First-principles data

We ran HSE06 on Zr substituting for Lu in LuCuIn (space group P31m) (1 in 9) and found that its density of states within about 0.4 eV of the Fermi level is 0.304 states/eV per atom. When Pb$_{\mathrm{Ru}}$ (site 2 of 3) in Ru$_3$BiO$_6$ (space group No. 146) (1 out of 9) is calculated with PBEsol, the density of states within about 0.4 eV of the Fermi level is 0.610 states/eV per atom. We ran r2SCAN+SOC on V$_{\mathrm{Sr}}^{0}$ in Ag$_6$SrAs$_2$ (space group No. 123) (36-site supercell) and found that its density of states within about 0.4 eV of the Fermi level is 0.321 states/eV per atom. We ran r2SCAN+D3(BJ) on a neutral Se vacancy (site 4 of 5) in SnPt4Se10 (space group P-3m1) (45-atom cell) and found that its density of states within about 0.4 eV of the Fermi level is 0.206 states/eV per atom. When V$_{\mathrm{Pt}}^{0}$ (site 2 of 2) in Pt$_3$RuY$_4$ (space group No. 123) (32-site supercell) is calculated with r²SCAN, the density of states within about 0.4 eV of the Fermi level is 0.463 states/eV per atom. When a neutral Ti vacancy in Ti2Mo8Ge3Si3 (space group P1) (32-atom cell) is calculated with r2SCAN+SOC, the density of states within about 0.4 eV of the Fermi level is 0.545 states/eV per atom. When In substituting for Ga in Zr4GaSi (space group I422) (1 in 4) is calculated with PBEsol, the density of states within about 0.4 eV of the Fermi level is 0.830 states/eV per atom. When Ni$_{\mathrm{Cr}}$ in Al$_6$CrHf (space group No. 123) (1 out of 4) is calculated with LDA, the density of states within about 0.4 eV of the Fermi level is 0.419 states/eV per atom, the spin polarisation near the Fermi level is 5.96 %, the net spin moment of the cell is 3.104 μB and the largest spin moment on one atom is 1.668 μB.